DFT results

Task: estimate the r²SCAN+U result for copper aluminate (CuAl2O4) (space group I41/amd, no. 141).
Answer: free path beyond which half of the heat is carried at 300 K by the Boltzmann equation in r2SCAN+U 7.9 nm and share of the heat-carrying phonons' scattering that is by four-phonon collisions at 300 K by the Boltzmann equation in r2SCAN+U 9.0 %

Task: estimate the r2SCAN result for NbNi4 (space group Imma).
Answer: net magnetic moment 0.00 μB/atom